DFT results

| Formula | Space group | System | Method | Result |
|---|---|---|---|---|
| AgCu2Al | P4mm | neutral Al vacancy, 32-atom cell | HSE06 | density of states within about 0.4 eV of the Fermi level 0.235 states/eV per atom |
| Ti4Cr2C3N3 | P3m1 | neutral Cr-on-Ti antisite (site 4 of 4), 48-atom cell | HSE06 | density of states within about 0.4 eV of the Fermi level 0.143 states/eV per atom; spin polarisation near the Fermi level -31.78 %; net spin moment of the cell 23.87 μB; largest spin moment on one atom 2.629 μB |
| titanium iridium germanide (TiIrGe) | No. 187 | - | mBEEF | density of states within about 0.4 eV of the Fermi level 0.613 states/eV per atom |
| molybdenum tungsten oxide (MoW$_{2}$O$_{8}$) | No. 38 | tungsten-site niobium (7-fold site), 1/6 substitution | AM05+U | density of states within about 0.4 eV of the Fermi level 0.243 states/eV per atom |
| Ca2Ga2Al5 | P4/mmm | - | PBEsol | density of states within about 0.4 eV of the Fermi level 0.332 states/eV per atom |
| Sr2IrCo | R3m | - | TM | density of states within about 0.4 eV of the Fermi level 0.774 states/eV per atom; spin polarisation near the Fermi level -30.90 %; largest spin moment on one atom 1.312 μB |
| strontium copper oxide (Sr$_{2}$CuO$_{3}$) | No. 71 | copper-site hafnium, 1/5 substitution | r2SCAN+SOC | density of states within about 0.4 eV of the Fermi level 0.240 states/eV per atom |
| tantalum silicide (TaSi$_{2}$) | No. 153 | tantalum-site silver, 1/9 substitution | SCAN | density of states within about 0.4 eV of the Fermi level 0.293 states/eV per atom |